Simulation summary

HSE06 gives K2MgBr4 (potassium magnesium bromide) (I4/mmm) a computed direct band gap of 5.30 eV. HSE06 gives Cd(SH)Br (Pmn21) a computed direct band gap of 3.03 eV and a computed E_g (with SOC) of 2.89 eV.